When AuMnPt2 (P4/mmm, #123) is calculated with r2SCAN meta-GGA, the permittivity at 633 nm (ε1) is 5.4 and the permittivity at 633 nm (ε2) is 33. We ran r2SCAN meta-GGA on Pd4RhY5 (P4/mmm, #123) and found that its permittivity at 633 nm (ε1) is -5.4 and its permittivity at 633 nm (ε2) is 8.7. When SrLa2Ge6 (P6/mmm) is calculated with r2SCAN meta-GGA, the permittivity at 633 nm (ε1) is -9.4 and the permittivity at 633 nm (ε2) is 20. When Rb2TaPo3O12 (R-3m) is calculated with r2SCAN meta-GGA, the permittivity at 633 nm (ε1) is 4.5 and the permittivity at 633 nm (ε2) is 2.5. We ran r2SCAN meta-GGA on Al4Cu3La2Zn (P-4m2, #115) and found that its permittivity at 633 nm (ε1) is 1.3 and its permittivity at 633 nm (ε2) is 15. When Ca2CdIrN (P4/mmm, #123) is calculated with r2SCAN meta-GGA, the permittivity at 633 nm (ε1) is -7.8 and the permittivity at 633 nm (ε2) is 12. When Al2Ga5Zn4 (C2/m, #12) is calculated with r2SCAN meta-GGA, the permittivity at 633 nm (ε1) is -39 and the permittivity at 633 nm (ε2) is 34. We ran r2SCAN meta-GGA on Ag6Ge2Sr (P4/mmm, #123) and found that its permittivity at 633 nm (ε1) is -7.1 and its permittivity at 633 nm (ε2) is 15. When Ag4Ga3 (R-3, #148) is calculated with r2SCAN meta-GGA, the permittivity at 633 nm (ε1) is -22 and the permittivity at 633 nm (ε2) is 21. When Co5Ga3 (Cmmm, #65) is calculated with r2SCAN meta-GGA, the permittivity at 633 nm (ε1) is -4.9 and the permittivity at 633 nm (ε2) is 14. We ran r2SCAN meta-GGA on GaIr4La (P6/mmm, #191) and found that its permittivity at 633 nm (ε1) is -4.1 and its permittivity at 633 nm (ε2) is 26. We ran r2SCAN meta-GGA on cubic Laves phase SrPd2 (Fd-3m) and found that its permittivity at 633 nm (ε1) is -0.84 and its permittivity at 633 nm (ε2) is 24. When Al2PtSc (Cmcm, #63) is calculated with r2SCAN meta-GGA, the permittivity at 633 nm (ε1) is -2.7 and the permittivity at 633 nm (ε2) is 19. When Ca2YMgTe4 (P2/m) is calculated with r2SCAN+rVV10, the permittivity at 633 nm (ε1) is 5.0 and the permittivity at 633 nm (ε2) is 1.0. We ran r2SCAN meta-GGA on Ag2In4LaPd (R-3m, #166) and found that its permittivity at 633 nm (ε1) is -4.2 and its permittivity at 633 nm (ε2) is 24. We ran r2SCAN+rVV10 on Bi3PdSr2 (Pmm2, #25) and found that its permittivity at 633 nm (ε1) is -1.8 and its permittivity at 633 nm (ε2) is 16. When FeIr2MnTa2Zn2 (P-4m2, #115) is calculated with r2SCAN meta-GGA, the permittivity at 633 nm (ε1) is 8.8 and the permittivity at 633 nm (ε2) is 19. When Ca2Ga6Rh (C2/m, #12) is calculated with r2SCAN meta-GGA, the permittivity at 633 nm (ε1) is -5.3 and the permittivity at 633 nm (ε2) is 28. When AuRh4Ti3 (P4/mmm, #123) is calculated with r2SCAN meta-GGA, the permittivity at 633 nm (ε1) is 7.5 and the permittivity at 633 nm (ε2) is 34. When Sr4Mg3 (I4/mmm) is calculated with r2SCAN meta-GGA, the permittivity at 633 nm (ε1) is -9.4 and the permittivity at 633 nm (ε2) is 8.1. When Ga2Ni2Y (I4/mmm, #139) is calculated with r2SCAN meta-GGA, the permittivity at 633 nm (ε1) is -10 and the permittivity at 633 nm (ε2) is 14. We ran r2SCAN meta-GGA on PtSe2Ti6 (P-62m, #189) and found that its permittivity at 633 nm (ε1) is -5.2 and its permittivity at 633 nm (ε2) is 27. We ran r2SCAN meta-GGA on HfZr12In3 (P4/mmm) and found that its permittivity at 633 nm (ε1) is -4.1 and its permittivity at 633 nm (ε2) is 22. When FeSiSm (P4/nmm, #129) is calculated with r2SCAN meta-GGA, the permittivity at 633 nm (ε1) is 0.30 and the permittivity at 633 nm (ε2) is 14. When BiP5 (P2_1/m, #11) is calculated with r2SCAN meta-GGA, the permittivity at 633 nm (ε1) is 19 and the permittivity at 633 nm (ε2) is 21. When GaHfPd6 (P4/mmm, #123) is calculated with r2SCAN meta-GGA, the permittivity at 633 nm (ε1) is 7.6 and the permittivity at 633 nm (ε2) is 34. When AlCr4Ti (F-43m, #216) is calculated with r2SCAN meta-GGA, the permittivity at 633 nm (ε1) is -3.4 and the permittivity at 633 nm (ε2) is 35. When Ba2AgZn2Al (Ibam) is calculated with r2SCAN meta-GGA, the permittivity at 633 nm (ε1) is -5.4 and the permittivity at 633 nm (ε2) is 17. We ran r2SCAN meta-GGA on IrRuScY (F-43m, #216) and found that its permittivity at 633 nm (ε1) is -4.4 and its permittivity at 633 nm (ε2) is 11. We ran r2SCAN meta-GGA on AlCr2 (P-3m1, #164) and found that its permittivity at 633 nm (ε1) is 11 and its permittivity at 633 nm (ε2) is 29. When Mg2Sc2Zn15 (R-3m, #166) is calculated with r2SCAN meta-GGA, the permittivity at 633 nm (ε1) is 3.0 and the permittivity at 633 nm (ε2) is 32. We ran r2SCAN meta-GGA on FeMnRhSi (F-43m, #216) and found that its permittivity at 633 nm (ε1) is 8.4 and its permittivity at 633 nm (ε2) is 19.